Simulation summary

ScIn4GaN6 (Cm), neutral In vacancy (site 3 of 4), 36-atom cell
functional: LDA
net spin magnetization integrated over the cell: 3 μB
maximum spin magnetic moment on a single atom: 0.786 μB

γ′-Ni3Al (Pm-3m), Sb substituting for Al, 1 in 8
functional: HSE06
remark: doubtful
net spin magnetization integrated over the cell: 10.58 μB

MnS4Sb2 (P-1), N_S (site 2 of 4), 1 in 16
functional: LDA
remark: not the ground state
net spin magnetization integrated over the cell: 19 μB
maximum spin magnetic moment on a single atom: 4.586 μB

BaPt (P63/mmc), Al_Pt, 6.25% Al
functional: PBEsol
remark: doubtful
net spin magnetization integrated over the cell: 0.472 μB
maximum spin magnetic moment on a single atom: 0.006 μB